{"formula": "Ba2RhPdGa (100) surface", "sg": "P4/nmm, tetragonal", "case": "film thickness 8.9 Å", "xc": "GGA-PBEsol", "density of electronic states g(E) within roughly 0.2 eV on either side of the Fermi level [states/eV per atom]": 0.579}
{"formula": "WCoNi2Si5", "sg": "P3m1", "case": "(11-20) surface, 5.6 Å film", "xc": "r²SCAN", "average nearest-neighbour interatomic distance [angstrom]": 2.262, "film thickness t from the outermost nuclear positions [angstrom]": 4.197, "smallest interatomic separation [angstrom]": 2.134}